Calculated properties

When VNaK₂O₈ (I4̄2m) is calculated with r²SCAN (remark: doubtful: the cell and its end members may not have kept one structure), the mixing enthalpy with respect to I4̄2m K₃VO₈ and I4̄2m Na₃VO₈ is 25.06 meV atom⁻¹.